CuMnF4 (P21/c) by hybrid DFT (HSE06) → volume 13 Å³ per atom
Pd3AgZn2Te2 (Pmma) by r2SCAN+rVV10 → formation energy -0.3 eV per atom
NaLiPtZn (F-43m) by DFT (r2SCAN) → bulk modulus 69 GPa
TlMoF4 (P4/mmm) by r2SCAN+U → largest atomic moment 1.71 μB, magnetisation 0.00 T, lead of parallel spins over the best other order -63.2 meV per magnetic atom